Computed values

crystal  space group  method  result
rhombohedral La$_{8}$As$_{3}$SeS$_{4}$  No. 166  r²SCAN+rVV10  number of 5d electrons per lanthanum atom in filled states 2.0; number of 4f electrons per lanthanum atom in filled states 0.2; lanthanum 4f band centre (filled states only, Fermi level at zero) -2.39 eV; number of 4s electrons per arsenic atom in filled states 1.4; arsenic 4s band centre (filled states only, Fermi level at zero) -10.55 eV; number of 4p electrons per arsenic atom in filled states 3.7
orthorhombic EuTmCuS$_{3}$  No. 63  r2SCAN  number of 5d electrons per europium atom in filled states 1.4; number of 4f electrons per europium atom in filled states 6.9; occupied Eu 4f band center relative to the valence band maximum -0.09 eV; number of 5d electrons per thulium atom in filled states 2.0; number of 3d electrons per copper atom in filled states 9.7; occupied Cu 3d band center relative to the valence band maximum -3.33 eV
triclinic CsGe$_{2}$SbCl$_{8}$  No. 2  r²SCAN+rVV10  number of 5p electrons per cesium atom in filled states 6.0; occupied Cs 5p band center relative to the valence band maximum -6.96 eV; number of 4s electrons per germanium atom in filled states 1.9; occupied Ge 4s band center relative to the valence band maximum -5.75 eV; number of 4p electrons per germanium atom in filled states 1.6; number of 5s electrons per antimony atom in filled states 2.0
triclinic KRhHF$_{6}$  No. 1  r2SCAN  number of 3p electrons per potassium atom in filled states 6.0; occupied K 3p band center relative to the valence band maximum -11.00 eV; number of 4d electrons per rhodium atom in filled states 6.7; occupied Rh 4d band center relative to the valence band maximum -3.30 eV; number of 1s electrons per hydrogen atom in filled states 0.3; occupied H 1s band center relative to the valence band maximum -8.60 eV
cubic Sc$_{2}$NiGa  No. 225  r2SCAN  number of 4p electrons per gallium atom in filled states 2.8; gallium 4p band centre (filled states only, Fermi level at zero) -2.29 eV
monoclinic BaPt$_{2}$SnBi  No. 11  r²SCAN+rVV10  number of 5p electrons per tin atom in filled states 2.9; tin 5p band centre (filled states only, Fermi level at zero) -3.37 eV; number of 6s electrons per bismuth atom in filled states 1.8; bismuth 6s band centre (filled states only, Fermi level at zero) -11.19 eV; number of 6p electrons per bismuth atom in filled states 3.5; bismuth 6p band centre (filled states only, Fermi level at zero) -3.38 eV
Ti3Ir2In3  P-62m  r2SCAN  number of 5p electrons per indium atom in filled states 2.4; indium 5p band centre (filled states only, Fermi level at zero) -3.53 eV
orthorhombic TlPSeS$_{2}$  No. 71  r²SCAN+rVV10  number of 6s electrons per thallium atom in filled states 1.9; occupied Tl 6s band center relative to the valence band maximum -3.85 eV; number of 6p electrons per thallium atom in filled states 0.9; number of 3p electrons per phosphorus atom in filled states 2.9; number of 4p electrons per selenium atom in filled states 4.2; occupied Se 4p band center relative to the valence band maximum -2.78 eV
gadolinium rhodium chloride Gd6RhCl10  P-1, no. 2  r²SCAN+rVV10  number of 3p electrons per chlorine atom in filled states 5.4; occupied Cl 3p band center relative to the valence band maximum -6.00 eV
rhombohedral Pt$_{2}$AuSi$_{4}$  No. 166  r2SCAN  number of 5d electrons per platinum atom in filled states 8.9; platinum 5d band centre (filled states only, Fermi level at zero) -5.30 eV; number of 5d electrons per gold atom in filled states 9.5; gold 5d band centre (filled states only, Fermi level at zero) -5.29 eV; number of 3p electrons per silicon atom in filled states 2.7; silicon 3p band centre (filled states only, Fermi level at zero) -4.56 eV
Sc5Ga2Te2  Cmce  r2SCAN  number of 5s electrons per tellurium atom in filled states 1.7; tellurium 5s band centre (filled states only, Fermi level at zero) -12.64 eV; number of 5p electrons per tellurium atom in filled states 4.6; tellurium 5p band centre (filled states only, Fermi level at zero) -4.33 eV
Ba5Sb3O  I4/mcm  r²SCAN+rVV10  number of 5p electrons per barium atom in filled states 5.9; occupied Ba 5p band center relative to the valence band maximum -13.49 eV; number of 5s electrons per antimony atom in filled states 1.8; occupied Sb 5s band center relative to the valence band maximum -8.14 eV; number of 5p electrons per antimony atom in filled states 4.7; occupied Sb 5p band center relative to the valence band maximum -1.29 eV